First-principles data

* intermetallic IrAl (space group Pm-3m), magnesium atoms randomly occupying aluminum lattice sites, 25.0 defects per 100 lattice sites, i.e. 50% of the Al sublattice: PBEsol minimum Al–Al nearest-neighbor distance 3.00 Å, closest Al···Mg contact 2.98 Å, closest Al···Ir contact 2.53 Å, minimum Mg–Mg nearest-neighbor distance 2.94 Å, closest Mg···Ir contact 2.59 Å, minimum Ir–Ir nearest-neighbor distance 2.85 Å
* cobalt silicide (CoSi2) (space group Fm-3m), aluminum atoms randomly occupying silicon lattice sites, 2.9 defects per 100 lattice sites, i.e. 4% of the Si sublattice: PBEsol minimum Al–Al nearest-neighbor distance 2.68 Å, closest Al···Co contact 2.35 Å, closest Al···Si contact 2.64 Å, minimum Co–Co nearest-neighbor distance 3.61 Å, closest Co···Si contact 2.26 Å, minimum Si–Si nearest-neighbor distance 2.61 Å